Simulation summary

Formula & Space group & System & Functional & Result & expt. \\
\hline
Hg$_{2}$MgCs$_{2}$S$_{4}$ & Ibam & - & r2SCAN+rVV10 & ρ$_{calc}$ 5.32 g/cm³; energy relative to competing phases -10 meV atom⁻¹; cohesive energy per atom 2.96 eV/atom & - \\
Ta$_{15}$MnO$_{41}$ & C2 & - & r2SCAN & ρ$_{calc}$ 7.20 g/cm³; energy relative to competing phases 22 meV atom⁻¹; cohesive energy per atom 7.12 eV/atom & - \\
ZrSi (zirconium monosilicide) & Pnma & - & r2SCAN & ρ$_{calc}$ 5.61 g/cm³; energy relative to competing phases -99 meV atom⁻¹; cohesive energy per atom 6.16 eV/atom; density of states at the Fermi level 0.28 per eV per atom & ZrSi (FeB type, Pnma): density 5.66 g/cm³ \\
Ba3Ta2S6 & Pm & no spin & r2SCAN+rVV10 & ρ$_{calc}$ 5.24 g/cm³; cohesive energy per atom 5.57 eV/atom; density of states at the Fermi level 0.11 per eV per atom & - \\
double perovskite TaAlCa$_{2}$O$_{6}$ & - & - & r2SCAN & ρ$_{calc}$ 5.76 g/cm³; energy relative to competing phases -31 meV atom⁻¹; cohesive energy per atom 6.64 eV/atom & - \\
Bi$_{2}$ZrSc & Pmma & - & r2SCAN+rVV10 & ρ$_{calc}$ 8.48 g/cm³; energy relative to competing phases 26 meV atom⁻¹; cohesive energy per atom 4.48 eV/atom; density of states at the Fermi level 0.47 per eV per atom & - \\
Mn$_{2}$LuSiN & Cmcm & - & r2SCAN & ρ$_{calc}$ 7.96 g/cm³; energy relative to competing phases 172 meV atom⁻¹; cohesive energy per atom 4.91 eV/atom; density of states at the Fermi level 0.31 per eV per atom & - \\
MgSc4N3F & P3m1 & - & r2SCAN & ρ$_{calc}$ 3.56 g/cm³; energy relative to competing phases 66 meV atom⁻¹; cohesive energy per atom 5.72 eV/atom; density of states at the Fermi level 0.21 per eV per atom & - \\